formula & system & functional & remark & total ionization cross section at an incident electron energy of 70 eV [Å²] & total ionization cross section at an incident electron energy of 100 eV [Å²] & total ionization cross section at an incident electron energy of 200 eV [Å²] & total ionization cross section at an incident electron energy of 500 eV [Å²] & total ionization cross section at an incident electron energy of 1000 eV [Å²] \\
\hline
gaseous SnCp(OH) & name: (cyclopentadienyl)(hydroxo)tin & binary-encounter-Bethe (BEB) theory on Hartree-Fock orbitals with an ωB97M-V threshold & not checked against measurements & 16.8 & 16.1 & 12.7 & 7.36 & 4.45 \\
gaseous TeHEt & name: ethylhydridotellurium & binary-encounter-Bethe (BEB) theory on Hartree-Fock orbitals with an ωB97M-V threshold & not checked against measurements & 11.2 & 10.5 & 7.87 & 4.42 & 2.63 \\
gaseous BH3(PMe3) & name: trihydrido(trimethylphosphine)boron & binary-encounter-Bethe (BEB) theory on Hartree-Fock orbitals with an ωB97M-V threshold & not checked against measurements & 15.0 & 14.4 & 11.1 & 6.39 & 3.84 \\
gaseous WCl5(SMe) & name: pentachloro(methanethiolato)tungsten & binary-encounter-Bethe (BEB) theory on Hartree-Fock orbitals with an ωB97M-V threshold & not checked against measurements; Hartree-Fock's electronic state may differ from DFT's & 24.8 & 24.0 & 18.7 & 10.8 & 6.52 \\
gaseous CHI & name: iodomethylene & binary-encounter-Bethe (BEB) theory on Hartree-Fock orbitals with an ωB97M-V threshold & not checked against measurements; a ground state's spin is unsure & 7.49 & 6.94 & 5.15 & 2.87 & 1.70 \\
gaseous CdF & name: cadmium monofluoride & binary-encounter-Bethe (BEB) theory on Hartree-Fock orbitals with an ωB97M-V threshold & not checked against measurements & 4.99 & 5.16 & 4.61 & 3.04 & 1.94 \\
gaseous IrMe(CO)4 & name: tetracarbonyl(methyl)iridium & binary-encounter-Bethe (BEB) theory on Hartree-Fock orbitals with an ωB97M-V threshold & not checked against measurements; Hartree-Fock's electronic state may differ from DFT's & 17.9 & 18.2 & 15.4 & 9.48 & 5.87 \\
gaseous H2CS & name: thioformaldehyde & binary-encounter-Bethe (BEB) theory on Hartree-Fock orbitals with an ωB97M-V threshold & not checked against measurements & 6.37 & 6.00 & 4.55 & 2.57 & 1.54 \\